formula	symmetry	system	theory	remark	result	lab value
Fe$_2$NiPt	Pmmm	-	GGA-PBEsol	-	electronic density of states near the Fermi level (within about 0.2 eV) 0.621 states/eV per atom; ⟨v$_F$⟩ 4.194 10⁵ m/s; spin polarization near E$_F$ -44.23 %; max. atomic spin moment m$_s$ 2.709 μ_B	-
NbSSe$_7$W$_3$	P3m1	+1% uniaxial deformation along [1$\bar{1}$00]	PBE+D3(BJ)	-	average transverse strain -0.174 %	-
AlB3N2P2	Pmm2	-	PBEsol+D3(BJ)	doubtful: it includes the strain energy of another functional's geometry	heat of formation -0.2 eV per atom	-
AlLaO$_3$	P3m1	-	GGA-PBE	-	calculated energy gap 2.4 eV	AlLaO3 (perovskite, R-3c): band gap 5.6 eV